Calculated properties

Task: estimate the r²SCAN result for AmNa8Si6O18 [R-3m].
Answer: heat of formation -2.7 eV/atom

Task: estimate the r²SCAN result for MgSr4 [I4/mmm].
Answer: first-neighbor distance r(Sr–Mg) 3.63 Å and shortest Sr–Sr distance 4.08 Å

Q: What does r²SCAN give for the Mössbauer hyperfine parameters of 193Ir in Ga3IrSc3Si2 [P-62m]?
A: The Ir isomer shift relative to Ir metal is 0.45 mm/s.

Task: estimate the r²SCAN+rVV10 result for C4H12N2O13Si6 [C2/c].
Answer: electron effective mass m* 0.67 m0

Task: estimate the r²SCAN shifted to the HSE06 gap result for AlY9Si3S21 [R3].
Answer: direct absorption onset at α = 1 μm⁻¹ 3.49 eV, theoretical absorption onset relative to the band gap 0.36 eV, direct absorption onset at α = 10 μm⁻¹ 3.91 eV, direct-transition absorption coefficient α(589 nm) 0.00 per μm and ideal solar conversion efficiency of a 0.5 micron thick PV cell without phonon-assisted absorption 1.5 %

Task: estimate the r²SCAN result for CoNi15 [P4/mmm].
Answer: Co 3d partial density of states at the Fermi level per eV per Co atom 0.89 and Ni 3d partial density of states at the Fermi level per eV per Ni atom 1.01

Q: What does r²SCAN give for KNO [C2/m]?
A: The n-type DOS effective mass is 5.9 m0, the effective density of states for electrons at room temperature is 3.6e+20 cm⁻³, the CB1–CB2 separation is 3.88 eV, the effective hole mass is 3.3 m0, the effective hole mass for density of states calculations is 6.5 m0 and the valence-band effective DOS at room temperature is 4.1e+20 cm⁻³.

Task: estimate the r²SCAN result for Ni9Mn2Nb [P4/mmm] (remark: metallic, and in good metals electrons carry most of the heat).
Answer: bulk-to-shear modulus ratio 1.99, speed of longitudinal sound waves 6.15 km s⁻¹, transverse sound velocity 3.37 km s⁻¹, Debye-averaged speed of sound 3.76 km s⁻¹, TD 495 K and κL,min 1.4 W/(m·K)

Q: What does GW (G0W0@HSE06) give for fcc LaH3?
A: The theoretical minimum direct band gap is 1.01 eV, the renormalisation factor Z at the valence-band maximum is 0.78, the quasi-particle pole strength at the conduction band bottom is 0.80, the theoretical electronic band gap Eg with SOC included is 0.76 eV and the theoretical SOC-corrected minimum direct gap is 0.97 eV.
In the lab, it shows an optical gap of 1.87 eV.

Task: estimate the r²SCAN result for AlRhHf4 [I422].
Answer: Hf 5d partial density of states at the Fermi level per eV per Hf atom 0.69, Rh 4d partial density of states at the Fermi level per eV per Rh atom 0.31 and Al 3p partial density of states at the Fermi level per eV per Al atom 0.24

Task: estimate the r²SCAN result for BeLuLa3S7 [P6_3].
Answer: in-plane electron effective mass m*ab 26 m0 and me* along c 0.34 m0

Q: What does r²SCAN give for AlPdRuSc [Pmmm]?
A: The interband contribution to ε2 at 0.5 eV is 52, the interband contribution to ε2 at 0.75 eV is 42, the interband contribution to ε2 at 1 eV is 31, the interband contribution to ε2 at 1.25 eV is 26, the interband contribution to ε2 at 1.5 eV is 27 and the interband contribution to ε2 at 2 eV is 21.

Q: What does r²SCAN give for Zn4Ni2Y3 [C2/m]?
A: The width of the photon-energy range with hyperbolic dispersion is 0.00 eV and the interband ε2 averaged over 800–2500 nm is 39.

Q: What does r²SCAN+rVV10 give for C8H23AgN2O5 [P-1]?
A: The electron effective mass m* is 3.60 m0.

Q: What does r²SCAN give for ZnRa2F6 [I4/mmm]?
A: The E(VB) − E(VB−1) is 0.29 eV.

Task: estimate the r²SCAN result for YbEuH2Br2 [P4mm].
Answer: in-plane electron effective mass m*ab 0.48 m0 and me* along c 0.40 m0

Task: estimate the r²SCAN+rVV10 result for Fr2SeCl6 [Fm-3m].
Answer: E(VB) − E(VB−1) 0.31 eV

Q: What does r²SCAN give for Ta4BP [P4/mcc]?
A: The CIELAB lightness L* is 78, the a* is 1, the CIELAB b* is 2 and the CIELAB chroma is 3.

Q: What does r²SCAN+rVV10 give for La4YBi5 [I4/m]?
A: The first-neighbor distance r(Y–Bi) is 3.21 Å and the first-neighbor distance r(La–Bi) is 3.27 Å.

Task: estimate the r²SCAN result for MoWY2C3 [Cm].
Answer: electric field gradient Vzz at W -20.6 ×10²¹ V/m², (Vxx − Vyy)/Vzz at the W site 0.18, electric field gradient Vzz at Mo -8.17 ×10²¹ V/m², (Vxx − Vyy)/Vzz at the Mo site 0.29, Mo NQCC (absolute value) 4.35 MHz and highest nuclear quadrupole resonance frequency of molybdenum 1.28 MHz

Task: estimate the r²SCAN result for W2O3(PO4)2 [Pnma].
Answer: elastic tensor component C44 23.2 GPa, elastic tensor component C55 39.8 GPa and elastic tensor component C66 34.3 GPa

Task: estimate the r²SCAN+rVV10 result for RbHIBr [Pm].
Answer: mh* at 3° from [101] 0.53 m0, hole eff. mass (b direction) 1.1 m0 and mh* at 7° from [10−1] 11 m0

Task: estimate the r²SCAN result for AlPdCa [Pbcm].
Answer: interband contribution to ε2 at 0.5 eV 63, interband contribution to ε2 at 0.75 eV 43, interband contribution to ε2 at 1 eV 33, interband contribution to ε2 at 1.25 eV 24, interband contribution to ε2 at 1.5 eV 20 and interband contribution to ε2 at 2 eV 13

Q: What does r²SCAN+rVV10 give for NpBrCl4 [P-1]?
A: The electron effective mass me* at 24° to [1−1−1] is 7.8 m0 and the electron effective mass me* at 3° to [101] is 9.9 m0.